Simulation summary

r²SCAN gives P(Si)–O(i) in 4H-SiC (4H, q = -1, Cs symmetry) a P–O bond length at the defect of 1.780 angstrom and a total magnetic moment (spin contribution) of 0 Bohr magnetons.